MACE-MPA-0 (machine-learned potential) gives Ta4NbVC2N4 [P3m1] a V/N of 10.7 A^3/atom.